Simulation summary

compound  system  theory  remark  initial-state Zn 1s binding-energy shift (relative to its element's mean in the defect-free film) [eV]  initial-state Zn 1s binding-energy shift (relative to the same atom without the defect) [eV]
amorphous InGaZnO4  Zn atom (bonded to 4 O; 3.35 Å from the defect) at interstitial H (charge -1; as H on metal; nearest metals Zn at 1.7 Å, In at 2.1 Å, Zn at 2.9 Å, Ga at 3.0 Å and In at 3.2 Å)  r²SCAN  not checked against measurements; a learned potential made the glass; usually not the lowest form at this charge; includes a lasting rearrangement of the glass; without the cell's charged background, about 0.2 eV higher per unit of positive charge; with the core hole its sign may differ  0.14  0.06